Computed values

According to GGA-PBEsol, Mg3Hg2STe4 (R3m, #160) has a hole mass (harmonic mean over directions) of 0.149 m_e, a shear modulus (Hill average) of 12.92 GPa, a Young's modulus (Hill average) of 35.01 GPa, an elastic constant C11 of 62.70 GPa and an elastic constant C12 of 31.87 GPa.